Simulation summary

Compound  Space group  Functional  Formation enthalpy [eV atom⁻¹]
PaFeCo₂O₆  R3  r2SCAN+U  -2.24
MoCeBO₆  P2₁/c  r2SCAN+U  -2.78
GaLuSe₂  R-3m  r2SCAN+rVV10  -1.34
Hg₂PbTl₂Se₄  C2/m  r2SCAN+rVV10  -0.37
UGd₂Li₆N₆  P-31m  DFT (r2SCAN)  -1.18
Au₂AgBa₈P  P2/m  DFT (r2SCAN)  -0.56
CsK2AgI4  Cmcm  r2SCAN+rVV10  -1.35
HgBa₂Te₂F₂  P-4m2  r2SCAN+rVV10  -2.49